| Crystal | Space group | System | Theory | Result |
|---|---|---|---|---|
| CrCo3 | - | (0001)-cut slab, thickness t ≈ 8 Å | PBEsol+DMFT | largest lasting moment of a d shell in the paramagnet 1.301 μB; largest instantaneous moment of a d shell 2.573 μB; mass enhancement of the quasiparticles 1.887 |
| (010)-oriented Mn2Co3Si surface | #65 | 6.0 Å slab | PBEsol+DMFT | largest lasting moment of a d shell in the paramagnet 3.676 μB; largest instantaneous moment of a d shell 3.809 μB |
| TiZrCN | R3m | neutral Ti vacancy, 28-atom cell | PBEsol+DMFT | largest lasting moment of a d shell in the paramagnet 0.083 μB; largest instantaneous moment of a d shell 1.454 μB |
| Co5Pd | #164 | - | PBEsol+DMFT | largest lasting moment of a d shell in the paramagnet 1.159 μB; largest instantaneous moment of a d shell 1.744 μB; mass enhancement of the quasiparticles 2.742 |
| Y2CoAg | #123 | - | PBEsol+DMFT | largest lasting moment of a d shell in the paramagnet 0.496 μB; largest instantaneous moment of a d shell 1.504 μB; mass enhancement of the quasiparticles 1.587 |
| FeZrF6 | #225 | O-for-F substitution, x_O = 16.7% | PBEsol+DMFT | largest lasting moment of a d shell in the paramagnet 4.770 μB; largest instantaneous moment of a d shell 4.792 μB |
| Ni5InTe | #123 | - | PBEsol+DMFT | largest lasting moment of a d shell in the paramagnet 0.091 μB; largest instantaneous moment of a d shell 0.995 μB |
| tetragonal strontium titanium oxide | #140 | vanadium-for-Sr substitution, 1/8 substitution | PBEsol+DMFT | largest lasting moment of a d shell in the paramagnet 2.949 μB; largest instantaneous moment of a d shell 3.012 μB |
| CrCo2Ge | Fm-3m | neutral Ge vacancy, 32-atom cell | PBEsol+DMFT | largest lasting moment of a d shell in the paramagnet 2.898 μB; largest instantaneous moment of a d shell 3.275 μB |
| NbGeAs | #129 | - | PBEsol+DMFT | largest lasting moment of a d shell in the paramagnet 0.031 μB; largest instantaneous moment of a d shell 1.710 μB; mass enhancement of the quasiparticles 1.062 |
| Ta4CrMn | #123 | - | PBEsol+DMFT | largest lasting moment of a d shell in the paramagnet 0.273 μB; largest instantaneous moment of a d shell 1.849 μB; mass enhancement of the quasiparticles 1.151 |
| La2Ru3Co | #166 | Y-for-La substitution, 1/8 substitution | PBEsol+DMFT | largest lasting moment of a d shell in the paramagnet 0.741 μB; largest instantaneous moment of a d shell 1.618 μB |